{"formula": "amorphous Co-Nb alloy (14 at.% Nb, balance Co)", "xc": "r²SCAN", "remark": "a learned potential made the glass", "density [g/cm³]": 8.915, "mean coordination": 12.5, "mean bond length [Å]": 2.571, "formation energy [eV/atom]": 0.0854}
{"formula": "amorphous lanthanum hafnium strontium oxide (Hf/(La+Hf+Sr) = 0.28, Sr/(La+Hf+Sr) = 0.28)", "xc": "r2SCAN+rVV10", "remark": "a learned potential made the glass", "density [g/cm³]": 6.539, "Young's modulus [GPa]": 84.1, "mean coordination of the cations": 6.29, "mean bond length [Å]": 2.392, "formation energy [eV/atom]": -3.57}
{"formula": "a-As-Se-Si (39 at.% Se and 16 at.% Si, balance As)", "xc": "r2SCAN+rVV10", "remark": "a learned potential made the glass", "density [g/cm³]": 4.031, "Young's modulus [GPa]": 18.8, "mean coordination": 2.77, "mean bond length [Å]": 2.399, "formation energy [eV/atom]": -0.120}
{"formula": "amorphous Zn62Si24W14 oxide", "xc": "r2SCAN+rVV10", "remark": "a learned potential made the glass", "density [g/cm³]": 4.924, "Young's modulus [GPa]": 68.5, "mean coordination of the cations": 4.26, "mean bond length [Å]": 1.874, "formation energy [eV/atom]": -2.11}
{"formula": "amorphous Co56B22Ga14C8", "xc": "r²SCAN", "remark": "a learned potential made the glass", "density [g/cm³]": 7.903, "mean coordination": 11.2, "mean bond length [Å]": 2.366, "formation energy [eV/atom]": 0.0606}
{"formula": "amorphous As27Ge7Te54.1Se11.9", "xc": "a learned potential", "density [g/cm³]": 5.187, "number density [atoms/nm³]": 30.11, "mean coordination": 2.531}
{"formula": "amorphous indium aluminum magnesium oxide (In0.78Al0.13Mg0.09O1.455)", "xc": "r2SCAN+rVV10", "remark": "a learned potential made the glass", "density [g/cm³]": 6.182, "Young's modulus [GPa]": 110, "mean coordination of the cations": 5.39, "mean bond length [Å]": 2.109, "formation energy [eV/atom]": -2.05}
{"formula": "amorphous Fe-B-Zr alloy (33 at.% B and 9 at.% Zr, balance Fe)", "xc": "r²SCAN", "remark": "a learned potential made the glass", "density [g/cm³]": 6.927, "mean coordination": 11.5, "mean bond length [Å]": 2.453, "formation energy [eV/atom]": -0.0914}
{"formula": "a-SiAlON (26.5 at.% Si, 15.5 at.% Al, 21.5 at.% O and 36.5 at.% N)", "xc": "r2SCAN+rVV10", "remark": "a learned potential made the glass", "density [g/cm³]": 3.011, "Young's modulus [GPa]": 206, "mean coordination of the cations": 4.14, "mean bond length [Å]": 1.771, "formation energy [eV/atom]": -1.80}
{"formula": "amorphous zirconium silicon aluminum oxide (Si/(Zr+Si+Al) = 0.3, Al/(Zr+Si+Al) = 0.17)", "xc": "r2SCAN+rVV10", "remark": "a learned potential made the glass", "density [g/cm³]": 4.199, "Young's modulus [GPa]": 110, "mean coordination of the cations": 5.28, "mean bond length [Å]": 1.961, "formation energy [eV/atom]": -3.34}
{"formula": "amorphous Sn71In21W8 oxide", "xc": "r2SCAN+rVV10", "remark": "a learned potential made the glass", "density [g/cm³]": 6.681, "Young's modulus [GPa]": 117, "mean coordination of the cations": 5.83, "mean bond length [Å]": 2.073, "formation energy [eV/atom]": -1.80}
{"formula": "amorphous zinc hafnium indium gallium oxide (Hf/(Zn+Hf+In+Ga) = 0.27, In/(Zn+Hf+In+Ga) = 0.24, Ga/(Zn+Hf+In+Ga) = 0.2)", "xc": "r2SCAN+rVV10", "remark": "a learned potential made the glass", "density [g/cm³]": 6.937, "Young's modulus [GPa]": 102, "mean coordination of the cations": 5.13, "mean bond length [Å]": 2.047, "formation energy [eV/atom]": -2.37}
{"formula": "amorphous In76Zn24 oxide", "xc": "r2SCAN+rVV10", "remark": "a learned potential made the glass", "density [g/cm³]": 6.646, "Young's modulus [GPa]": 109, "mean coordination of the cations": 5.25, "mean bond length [Å]": 2.128, "formation energy [eV/atom]": -1.73}
{"formula": "amorphous Si72Ca17Y11 oxynitride with 39% N", "xc": "r2SCAN+rVV10", "remark": "a learned potential made the glass", "density [g/cm³]": 3.106, "Young's modulus [GPa]": 120, "mean coordination of the cations": 4.56, "mean bond length [Å]": 1.945, "formation energy [eV/atom]": -2.37}
{"formula": "amorphous lanthanum tantalum aluminum oxide (Ta/(La+Ta+Al) = 0.33, Al/(La+Ta+Al) = 0.06)", "xc": "r2SCAN+rVV10", "remark": "a learned potential made the glass", "density [g/cm³]": 6.970, "Young's modulus [GPa]": 94.3, "mean coordination of the cations": 6.70, "mean bond length [Å]": 2.330, "formation energy [eV/atom]": -3.53}
{"formula": "a-S-Si-As-Sb (19 at.% Si, 15 at.% As and 12 at.% Sb, balance S)", "xc": "r2SCAN+rVV10", "remark": "a learned potential made the glass", "density [g/cm³]": 2.873, "Young's modulus [GPa]": 14.3, "mean coordination": 2.67, "mean bond length [Å]": 2.297, "formation energy [eV/atom]": -0.399}